DFT results

Q: What does r²SCAN give for Ba₂MgAgAu (P4/nmm, tetragonal)?
A: The EFG tensor eigenvalue V_zz for Mg is -0.07 ×10²¹ V/m², the η_Q(Mg) is 0.00, the magnitude of the Mg quadrupole coupling constant is 0.355 MHz, the maximum magnesium nuclear quadrupole resonance (NQR) frequency is 0.106 MHz, the EFG tensor eigenvalue V_zz for Ag is -1.19 ×10²¹ V/m² and the η_Q(Ag) is 0.00.

Q: What does r2SCAN+rVV10 give for C₁₀H₁₈F₆N₄Si (P2₁/c, monoclinic)?
A: The EFG tensor eigenvalue V_zz for Si is -0.30 ×10²¹ V/m² and the η_Q(Si) is 0.34.